crystal & space group & system & theory & remark & isotropic ²⁹Si hyperfine coupling a [MHz] & axial ²⁹Si hyperfine coupling b (A∥ = a + 2b) [MHz] \\
\hline
4H-SiC & P63mc & P on C's site next to Sc on Si's site, 4H polytype, charge +1, spin 1/2, on the quasi-cubic site of C and the quasi-cubic site of Si, about Cs symmetry, nucleus: Si with 4 C at 1.84 to 1.94 Å, 1.91 Å from the atom with the most spin & r2SCAN on HSE06 geometries & the isotropic part lacks core polarization & 19.5 & 0.54 \\
diamond cubic Si & Fd-3m & Pt on Si's site next to S on Si's site, charge +1, spin 1/2, about C1 symmetry, nucleus: Si with 4 Si at 2.35 to 2.37 Å, 5.92 Å from the atom with the most spin & HSE & the isotropic part lacks core polarization & -22.5 & -3.75 \\